{"compound": "O vacancy with added 2 Cl near the interface of SiO2 on Si(001) (model 2)", "system": "Si side of interface 1, d = 0.8 Å", "method": "TASK", "remark": "one site in one model; shallow levels aren't counted; includes a wider rearrangement of the stack", "charge state stable for all Fermi levels in the Si band gap [e]": 0.00}
{"compound": "missing oxygen atom with 2 added fluorine atoms near the Si(001)/Si₄O₅N₂ interface", "system": "at a depth of 0.6 Å in amorphous Si₄O₅N₂ from interface 1", "method": "HISS", "remark": "one site in one model; shallow levels aren't counted; its depth differs with its charge", "charge state stable for all Fermi levels in the Si band gap [e]": 0.00}